DFT results

* fcc rhodium metal: DFT-PBE elastic stiffness c44 183.9 GPa, Poisson's ratio (Hill) 0.253, polycrystalline longitudinal sound velocity 6.148 km s⁻¹, isotropic aggregate VS 3.536 km s⁻¹, ΘD (elastic) 485.3 K; vs experiment: C44 184 GPa (fcc, 300 K), Poisson's ratio 0.26 (fcc, 293 K), longitudinal speed of sound 6190 m/s, transverse speed of sound 3.64 km/s, Debye temperature 480 K (0 K)